| crystal | functional | remark | surface reaction energy ΔE, each adsorbate in its own cell [eV] |
|---|---|---|---|
| CH₃C(CH₃)NCCH* → CH₃C(CH₃)N* + CHC* on Co/Si-terminated CoSi(100) | rev-vdW-DF2 | not checked against measurements | -0.25 |
| the reaction SiClN(CH3)2* → SiN(CH3)2* + Cl* on Si-terminated Mo5Si3(110) | RPBE//rev-vdW-DF2 | not checked against measurements | -0.55 |